Ti5Te4 (space group I4/m), Zr substituting for Ti (7-fold site), 1 in 15
functional: TPSS
remark: doubtful: it includes the strain energy of another functional's geometry
substitution energy: -0.2 eV

Sn2Ge3 (space group C2/m), B substituting for Ge (site 2 of 3), 1 in 18
functional: PET-OMat-S (machine-learned potential)
substitution energy: 1.7 eV

In3GaSe4 (space group Cm, No. 8), lead on the indium site (site 3 of 3), 1 in 12
functional: LDA
remark: doubtful: it includes the strain energy of another functional's geometry
substitution energy: 1.2 eV

AgIn (space group P6/mmm), Li substituting for Ag, 1 in 18
functional: r²SCAN
substitution energy: -0.6 eV

NaCl-type ScSe, tantalum on the scandium site, 1 in 16
functional: r2SCAN+SOC
remark: doubtful: it includes the strain energy of another functional's geometry
substitution energy: 3.6 eV

YSc2N3 (space group Cmcm), P substituting for N (next to 2 Sc and 3 Y), 1 in 18
functional: r2SCAN+D3(BJ)
substitution energy: 2.8 eV

Heusler LiNi2Ge (space group Fm-3m), Au substituting for Ni, 1 in 16
functional: LDA
remark: doubtful: it includes the strain energy of another functional's geometry
substitution energy: 0.8 eV

Cd5HgS3Se3 (space group P3m1, No. 156), aluminum on the cadmium site (site 1 of 5), 1 in 15
functional: MACE-MPA-0+D3(BJ) (machine-learned potential)
substitution energy: -0.4 eV

RbTe (space group P-62m, No. 189), bismuth on the tellurium site (site 2 of 2), 1 in 18
functional: HSE
remark: doubtful: it includes the strain energy of another functional's geometry
substitution energy: 1.7 eV

ferroelectric RbH2PO4 (space group Fdd2, No. 43), fluorine on the oxygen site (next to 1 H and 1 P), 1 in 16
functional: r2SCAN+D3(BJ)-ATM
substitution energy: 3.3 eV

Ca3LaTi4O12 (space group Pm, No. 6), sulfur on the oxygen site (site 4 of 8), 1 in 24
functional: HSE
substitution energy: 4.4 eV

BaSnO3 (space group Imma), Na substituting for Ba, 1 in 6
functional: r²SCAN
remark: doubtful
substitution energy: 5.4 eV

InSbF6 (space group C2/m), Pb substituting for In, 1 in 4
functional: LDA
remark: doubtful: it includes the strain energy of another functional's geometry
substitution energy: 2.3 eV

LuBi2O4At (space group P4/mmm, No. 123), tin on the bismuth site, 1 in 8
functional: GGA-PBEsol
substitution energy: 0.4 eV

MoAl5 (space group R-3c), Zr substituting for Mo, 1 in 8
functional: BEEF-vdW
substitution energy: 0.1 eV

Mg3IrZn8 (space group P3m1, No. 156), silver on the magnesium site (next to 4 Mg and 12 Zn), 1 in 9
functional: optB88-vdW
remark: doubtful: it includes the strain energy of another functional's geometry
substitution energy: 0.0 eV

La2RhCo3As4 (space group C222, No. 21), silicon on the arsenic site (site 1 of 3), 1 in 12
functional: r²SCAN
substitution energy: 0.3 eV

Hf4CN2 (space group I-4m2, No. 119), boron on the nitrogen site (site 1 of 2), 1 in 10
functional: rev-vdW-DF2
remark: doubtful: it includes the strain energy of another functional's geometry
substitution energy: 2.7 eV

Y4As3Te (space group Pmmm, No. 47), iodine on the tellurium site, 1 in 4
functional: MS0
remark: doubtful: it includes the strain energy of another functional's geometry
substitution energy: 1.3 eV

Mg2AgF5 (space group Cmcm, No. 63), chlorine on the fluorine site (site 3 of 3), 1 in 30
functional: SevenNet-0 (machine-learned potential)
substitution energy: 2.1 eV

In4AlN5 (space group R3m, No. 160), oxygen on the nitrogen site (site 5 of 5), 1 in 15
functional: MACE-MPA-0 (machine-learned potential)
substitution energy: -2.9 eV

K3Ir2O6 (space group R-3), Na substituting for K, 1 in 12
functional: r²SCAN
substitution energy: 0.4 eV

HfZrTaSi6 (space group P2, No. 3), lead on the tantalum site, 1 in 4
functional: MACE-MPA-0 (machine-learned potential)
substitution energy: 4.1 eV

Mn5Al8 (space group R3m), Cu substituting for Al (next to 8 Al and 4 Mn), 1 in 16
functional: GGA-PBEsol
remark: doubtful
substitution energy: 0.2 eV

SrLa2SnO6 (space group R3), Ce substituting for La (site 2 of 2), 1 in 8
functional: PET-OMat-S+D3(BJ) (machine-learned potential)
substitution energy: 0.2 eV

β-MoSi2, sodium on the silicon site, 1 in 18
functional: HSE
remark: doubtful: it includes the strain energy of another functional's geometry
substitution energy: 3.4 eV

MgZnO2 (space group C222, No. 21), indium on the zinc site (site 2 of 2), 1 in 12
functional: GGA-PBEsol
substitution energy: 1.0 eV

NbIr3 (space group Pm-3m, No. 221), rhenium on the niobium site, 1 in 8
functional: HSE
remark: doubtful: it includes the strain energy of another functional's geometry
substitution energy: 2.8 eV

La2Pd3ZnGe4 (space group C222, No. 21), tin on the germanium site (site 2 of 3), 1 in 12
functional: HSE
remark: doubtful: it includes the strain energy of another functional's geometry
substitution energy: 0.2 eV

CaScTiPt2 (space group I-4m2), Nb substituting for Sc, 1 in 5
functional: GGA-PBEsol
substitution energy: 1.2 eV

Mg2LaPt2 (space group P2/m, No. 10), indium on the magnesium site, 1 in 12
functional: HSE
remark: doubtful: it includes the strain energy of another functional's geometry
substitution energy: 0.1 eV

Ti2Pd3Te8Se2 (space group P3m1, No. 156), niobium on the titanium site (next to 3 Se and 3 Te), 1 in 6
functional: r2SCAN+D3(BJ)
substitution energy: 1.4 eV